| Crystal | Symmetry | Case | Functional | Remark | ¹⁷O A-tensor eigenvalue of smallest magnitude [MHz] | ¹⁷O principal hyperfine coupling constant (middle by magnitude) [MHz] | ¹⁷O A-tensor eigenvalue of largest magnitude [MHz] | Core spin-polarisation contribution to A_iso(¹⁷O) [MHz] |
|---|---|---|---|---|---|---|---|---|
| polar orthorhombic HfO₂ | Pca2₁ | substitutional scandium on the hafnium site, charge 0, spin 1/2, about C1 symmetry, nucleus: O with 3 Hf at 2.04 to 2.16 Å, 2.74 Å from the atom with the most spin | HSE06 | a lower, rearranged state exists; the electron may be partly the host's own | -0.47 | -0.58 | -14.8 | 3.76 |
| zincite (ZnO) | - | substitutional sulfur on the oxygen site neighboring substitutional copper on the zinc site, charge +1, spin 1, about Cs symmetry, nucleus: O with 1 Cu at 1.90 Å and 3 Zn at 2.02 to 2.03 Å, 1.9 Å from the atom with the most spin | HSE06 | - | -5.50 | -9.68 | -64.9 | 17.7 |